{"compound": "ordered Rb₀.₅K₀.₅F", "space_group": "Fm3̄m", "method": "PET-MAD-S 1.6 (machine-learned potential)", "lowest optical phonon frequency at Γ (imaginary shown as negative) [cm⁻¹]": 126.3}
{"compound": "L21 TaNi₂Ga", "method": "DFT (r2SCAN)", "calculated electronic band gap [eV]": 0.00}
{"compound": "Ga8P7As", "space_group": "R3m", "method": "DFT (r2SCAN)", "cell volume per atom [Å^3/atom]": 20.5}
{"compound": "O1-NiO₂", "system": "+3% shear, axes [112̄0] and [0001]", "method": "rVV10", "remark": "doubtful: it relaxed to a cell whose proportions differ from the given one's by over 8%", "calculated electronic band gap [eV]": 0.70}